We ran r2SCAN on SnCl3Br in No. 31 (at 2 GPa) and found that its mean electron mass is 0.69 m_e.

We ran HISS on La2NiO4 in I4/mmm and found that its net moment is 0.00 μB/atom.